Simulation summary

According to PBEsol, a (110)-oriented slab of NiAl (~8 Å thick, outermost Al replaced by Mn) has a magnetic moment of 1.04 μB per atom. At the PBE level, the (001) surface of Fe2Co in Fmmm (18.1 Å film) shows a magnetic moment of 2.32 μB per atom. At the PBEsol level, a Cd2Mn3Te5(11-20) slab in R3m (6.8 Å thick film) (remark: not the ground state) shows a magnetic moment of 1.48 μB per atom. At the HSEsol level, VTaTe4 in P2/m shows a magnetic moment of 0.30 μB per atom. At the LDA level, a Ni(001) slab (5.2 Å thick film) shows a magnetic moment of 0.71 μB per atom. According to LDA, the (100) surface of CaMnBi2 in P4/nmm (9.1 Å film) (remark: not the ground state) has a magnetic moment of 0.85 μB per atom. At the LDA level, MnFeCo6Si8 in R3 shows a magnetic moment of 0.05 μB per atom. According to r²SCAN, Mn3Co3S2O4 in C2/m has a magnetic moment of 1.20 μB per atom. According to PBEsol, an α-Sr2VO4(001) slab (12.6 Å thick film) has a magnetic moment of 0.10 μB per atom. At the PBEsol level, a TiCoSi(10-10) slab in P-62m (10.3 Å thick film) shows a magnetic moment of 0.12 μB per atom. At the LDA level, NiPO3 in C2/m (remark: not the ground state) shows a magnetic moment of 0.40 μB per atom. At the HSEsol level, a sheet of ScFeCl6 in R3 (1 layer) shows a magnetic moment of 0.62 μB per atom.